[DFT-PBEsol] WS2 (Pa-3), 1 GPa: density of states within about 0.4 eV of the Fermi level = 1.016 states/eV per atom
[DFT-PBEsol] LiMg2Mn3O8 (R3m), 10 GPa: density of states within about 0.4 eV of the Fermi level = 0.199 states/eV per atom, spin polarisation near the Fermi level = -95.62 %, largest spin moment on one atom = 2.465 μB
[DFT-PBEsol] HfTaNbC3 (P-3m1), P-3m1-type order, 0% pairs of dissimilar atoms: density of states within about 0.4 eV of the Fermi level = 0.278 states/eV per atom
[r2SCAN+rVV10] Hf3NbSi8 (C222): density of states within about 0.4 eV of the Fermi level = 0.227 states/eV per atom
[DFT-PBEsol] Ti3CN2 (Cmcm): density of states within about 0.4 eV of the Fermi level = 0.344 states/eV per atom, energy relative to the Cmmm order = -0.997 meV/atom
[SCAN] TiMo3Se4Te4 (P3m1), under biaxial strain of +1% in the (0001) plane: density of states within about 0.4 eV of the Fermi level = 0.289 states/eV per atom
[r2SCAN+rVV10] ordered Zr0.5Ti0.5TaIr2Si2 (Pm), under biaxial strain of -1% in the (001) plane: density of states within about 0.4 eV of the Fermi level = 0.466 states/eV per atom
[DFT-PBEsol] HfCrO2 (P321): density of states within about 0.4 eV of the Fermi level = 0.444 states/eV per atom, spin polarisation near the Fermi level = 66.69 %
[DFT (LDA)] Co2Ti2NiCuAl6 (Pmm2): density of states within about 0.4 eV of the Fermi level = 0.688 states/eV per atom
[DFT (r2SCAN)] ordered Ta0.5Nb0.5Si2 (P2), under +1.12% shear between [001] and [100]: density of states within about 0.4 eV of the Fermi level = 0.281 states/eV per atom, energy relative to the unstrained cell = 0.860 meV/atom, shear stress = 1.692 GPa
[DFT-PBEsol] IrPt3Ni4Si8 (Pm): density of states within about 0.4 eV of the Fermi level = 0.271 states/eV per atom
[vdW-DF-cx] ordered W0.75Mo0.25Ge0.25Si1.75 (Pm), under biaxial strain of -1% in the (010) plane: density of states within about 0.4 eV of the Fermi level = 0.127 states/eV per atom